Computed values

1. bare Co(0001), surface Co atom (bonded to 9 Co, and to O and C of the adsorbate; 0.1 Å above the adsorbate-free surface's top heavy atom) beside the adsorbed product of the step OMe* → O* + CH3* (earlier: OMe is adsorbed alone), coverage 1.19 per nm²: PBEsol ΔSCF on r2SCAN+rVV10 geometries (remark: the product may have lower forms; about the mean of a spin-split line) Co 2p3/2 core-level shift with respect to the substrate line -0.04 eV